Formula & Space group & Case & Functional & Remark & Result \\
\hline
monoclinic Fe$_{3}$Ni & P2/m & - & MS1 & - & D(E) averaged from about 0.2 eV below to about 0.2 eV above E$_{F}$ 0.648 states/eV per atom; Fermi velocity averaged over the Fermi surface 3.851 10⁵ m/s; spin polarization P close to the Fermi level -50.06 %; highest spin magnetic moment among all atomic sites 2.625 μB \\
CuNCO & P21/m & +0.75% biaxial strain in the (001) plane & evGW@r2SCAN & - & calculated E$_{g}$ 5.61 eV \\
tetragonal Ba$_{2}$SrFeS$_{6}$ & I4/m & - & r2SCAN & - & heat of formation -1.34 eV per atom \\
rhombohedral PbZrN$_{2}$ & R-3m & - & WC & doubtful: it includes the strain energy of another functional's geometry & heat of formation -0.72 eV per atom \\